Simulation summary

Within PBEsol on r2SCAN geometries, one impact of a neutral 25 eV Ar atom on Si(100)-(2×1), with one OH and one H on each dimer, and every OH on the same side of the row, after 3.4 exchanges per nm² of OH for Cl (incident along the normal, on a line that passes 1.39 Å from Cl 1.9 Å above the top and 1.74 Å from Si 0.1 Å below the top, slab at 0 K) (remark: not checked against measurements; a longer run might end differently; one trajectory, not a mean) is found to have a residual energy change ΔE (relaxed slab and departed species at rest minus unperturbed slab and free projectile) of 2.15 eV.